DFT results

* NbV2WSi8 (space group No. 47): DFT-LDA N(E) within ~0.4 eV of E_F 0.343 states/eV per atom
* TaNb5P6 (space group No. 155), at 3 gigapascals: r2SCAN meta-GGA N(E) within ~0.4 eV of E_F 0.245 states/eV per atom
* MnAuNiIn (space group F-43m): DFT (PBEsol) N(E) within ~0.4 eV of E_F 0.567 states/eV per atom, spin polarisation in the vicinity of the Fermi level -28.81 %, largest local magnetic moment (spin contribution) 3.693 Bohr magnetons
* Bi (space group C2/m): DFT-LDA N(E) within ~0.4 eV of E_F 0.576 states/eV per atom
* NbMo3N4 (space group C2/m), +0.5% biaxial strain in the (010) plane: DFT (PBE) N(E) within ~0.4 eV of E_F 0.452 states/eV per atom, strain energy E_s 1.083 meV per atom, ⟨σ_∥⟩ (tension positive) 3.413 GPa
* Ba2FeTaO6 (space group No. 123), spin-polarized, FM: DFT (PBEsol) N(E) within ~0.4 eV of E_F 0.172 states/eV per atom, spin polarisation in the vicinity of the Fermi level -49.85 %, largest local magnetic moment (spin contribution) 3.587 Bohr magnetons
* Ni5AuZn6 (space group Pmmm), +1% uniaxial strain along [100]: PW91 N(E) within ~0.4 eV of E_F 0.344 states/eV per atom
* SnZnSe2 (space group No. 140): DFT (PBEsol) N(E) within ~0.4 eV of E_F 0.425 states/eV per atom
* Mo2V2S7Se (space group Pm), -2% uniaxial strain along [001]: PBE+D3(BJ) N(E) within ~0.4 eV of E_F 0.315 states/eV per atom, spin polarisation in the vicinity of the Fermi level -22.20 %, largest local magnetic moment (spin contribution) 0.657 Bohr magnetons, strain energy E_s 1.748 meV per atom, uniaxial stress (tension positive) -1.423 GPa
* Nb3TiC3Si (space group P3m1): DFT (PBEsol) N(E) within ~0.4 eV of E_F 0.393 states/eV per atom
* TaRuSi (space group Ima2), +2% biaxial strain in the (001) plane: r2SCAN meta-GGA N(E) within ~0.4 eV of E_F 0.655 states/eV per atom, strain energy E_s 13.29 meV per atom, ⟨σ_∥⟩ (tension positive) 7.195 GPa
* Zr3TiO6Te2 (space group No. 6), +1.6% biaxial strain in (010), no Poisson relaxation: DFT (PBE) N(E) within ~0.4 eV of E_F 0.143 states/eV per atom, strain energy E_s 2.926 meV per atom, ⟨σ_∥⟩ (tension positive) 2.028 GPa
* Ga3V3N8 (space group No. 174), biaxial ε_∥ = +2%, (0001) plane: DFT (PBEsol) (remark: doubtful) N(E) within ~0.4 eV of E_F 0.153 states/eV per atom
* Ba3Nb2SnO9 (space group P4/mmm), at 4 GPa: DFT (PBE) N(E) within ~0.4 eV of E_F 0.201 states/eV per atom
* VMnZn (space group No. 40): DFT (PBE) N(E) within ~0.4 eV of E_F 0.907 states/eV per atom
* ordered Si2.5Ge0.5Sb4 (space group No. 6), uniaxial [100] strain of +2%: DFT (PBEsol) (remark: doubtful) N(E) within ~0.4 eV of E_F 0.307 states/eV per atom
* La4Al3FeO12 (space group No. 229), biaxial ε_∥ = +1.2%, (001) plane: DFT (PBE) (remark: doubtful) N(E) within ~0.4 eV of E_F 0.188 states/eV per atom, spin polarisation in the vicinity of the Fermi level -96.12 %
* WSiC2 (space group Cm): r2SCAN meta-GGA (remark: doubtful: the average over energy may be far from the value at the Fermi level itself, and can even change the other way) N(E) within ~0.4 eV of E_F 0.321 states/eV per atom
* MnFe2PdB2 (space group No. 35), biaxial ε_∥ = +2%, (100) plane: DFT (PBEsol) N(E) within ~0.4 eV of E_F 0.785 states/eV per atom, spin polarisation in the vicinity of the Fermi level -2.79 %, largest local magnetic moment (spin contribution) 2.102 Bohr magnetons, ⟨σ_∥⟩ (tension positive) 8.225 GPa
* Hf3Nb2WN6 (space group No. 65), at 5 gigapascals: DFT (PBE) N(E) within ~0.4 eV of E_F 0.421 states/eV per atom
* LaMn2Li3 (space group No. 191), uniaxial [1-100] strain of +2.4%: PW91 N(E) within ~0.4 eV of E_F 0.769 states/eV per atom, largest local magnetic moment (spin contribution) 3.543 Bohr magnetons
* HfWN2 (space group No. 174): DFT (PBE) N(E) within ~0.4 eV of E_F 0.132 states/eV per atom
* CuB2I8 (space group P-3m1): r²SCAN+D3(BJ) N(E) within ~0.4 eV of E_F 0.445 states/eV per atom
* NbW3S2Se6 (space group No. 156), biaxial ε_∥ = +1.2%, (0001) plane: vdW-DF N(E) within ~0.4 eV of E_F 0.226 states/eV per atom